DFT results

CoVO4(1 0 0) slab [C2/m], 11.0 Å thick film | HSE | mean nearest-neighbour (NN) spacing: 1.722 angstrom | height difference between the highest and lowest nuclei in the film: 11.79 angstrom | closest atom–atom distance: 1.549 angstrom